LaMn2Sb2 [P-3m1] was studied in AM05+U, where its magnetic moment equals 0.00 μ_B/atom.

Within DFT-HSE06, Cs2SnCl3I [I4mm] is found to have a computed E_g (direct) of 2.139 eV.

Within PET-OMat-S (machine-learned potential), Ca2PdAu [Fm-3m] is found to have an atomic volume of 23.3 Å^3/atom.

TaV4 [I4/m] was studied in DFT-PBEsol, where its B_0 equals 196 GPa.

A15 Cr3Si (-1.2% biaxial strain in the (110) plane) was studied in DFT-r2SCAN (remark: without LO-TO splitting), where its highest-frequency Γ mode without LO–TO splitting equals 450 cm⁻¹.

TiMoSi2 [Pmm2] was studied in DFT-r2SCAN, where its density of states within about 0.2 eV of the Fermi energy equals 0.429 states/eV per atom, its average electron speed at the Fermi level equals 5.542 10⁵ m/s, its Drude ħω_p (rms average over x, y and z) equals 5.444 eV and its ⟨ρλ⟩ (orientational average) equals 11.13 10⁻¹⁶ Ω m².

BaFe2C2 [I4/mmm] (+3% biaxial strain in the (001) plane) was studied in SOGGA, where its atomic volume equals 13.9 Å^3/atom.

Within optB88-vdW, Ta5Ru3 [Cmmm] is found to have a computed VBM–CBM gap of 0.00 eV.

Within DFT-PBEsol, ordered Cd0.4Zn0.6Te [I-4m2] (+2.4% shear strain between [100] and [001]) is found to have a lowest q = 0 optical phonon frequency ν_opt (minus sign if imaginary) of 31.96 cm⁻¹.

ordered Hg0.5Zn0.5Se [Cm] (at 4 GPa) was studied in DFT-HSE06, where its computed VBM–CBM gap equals 1.09 eV.

Within DFT-r2SCAN, AlGa3O4 [C2] is found to have a lowest q = 0 optical phonon frequency ν_opt (minus sign if imaginary) of 95.45 cm⁻¹, a mean clamped-ion dielectric constant of 4.253 and a n_avg (long-wavelength limit, mean over directions) of 2.062.

HfSn2Te6 [R-3] (at 2 GPa) was studied in r2SCAN+D3(BJ)-ATM, where its atomic volume equals 30.4 Å^3/atom.

KTaF6 [Fm-3m] was studied in MS2, where its ΔE_f equals -3.13 eV/atom.

Gd3ScO [Pm-3m] (-1.2% biaxial strain in the (001) plane) was studied in DFT-PBEsol (remark: not the ground state), where its magnetic moment equals 4.31 μ_B/atom.

ordered BeS0.2Te0.8 [R3m] was studied in DFT-r2SCAN, where its lowest q = 0 optical phonon frequency ν_opt (minus sign if imaginary) equals 49.99 cm⁻¹.

Within DFT-PBEsol, YCuIn [P6_3/mmc] (remark: without LO-TO splitting) is found to have a highest-frequency Γ mode without LO–TO splitting of 193 cm⁻¹.

La4NiAl3 [Pmm2] was studied in DFT-HSE06, where its atomic volume equals 27.8 Å^3/atom.

ordered Sn0.2Ge0.8S0.4Te0.6 [Cm] was studied in DFT-PBEsol, where its lowest q = 0 optical phonon frequency ν_opt (minus sign if imaginary) equals 16.37 cm⁻¹.

Ta4AlC2As [P-6m2] was studied in SCAN, where its ΔE_f equals -0.54 eV/atom.

InGa5As3Sb3 [P3m1] was studied in r2SCAN50, where its computed E_g (direct) equals 2.370 eV.

Within DFT (LDA), Rh3ZnGa2 [P4/mmm] (remark: doubtful: it includes the strain energy of another functional's geometry) is found to have a ΔE_f of -0.66 eV/atom.

Within Stillinger-Weber (force field), ordered Cd0.6Zn0.4Se0.6S0.2Te0.2 [Cm] (+2% uniaxial strain along [010], other dimensions held) is found to have an E_strain of 3.309 meV per atom and an axial stress under uniaxial loading (tensile positive) of 1.994 GPa.

Within DFT-r2SCAN, NaMgTeI [P3m1] (remark: doubtful) is found to have a directionally averaged hole effective mass (harmonic mean) of 0.511 m_0.

Within DFT-HSE06, BaB2SiTe6 [P1] (on the lattice of BaB2SiSe6) (remark: without LO-TO splitting) is found to have a highest-frequency Γ mode without LO–TO splitting of 656 cm⁻¹.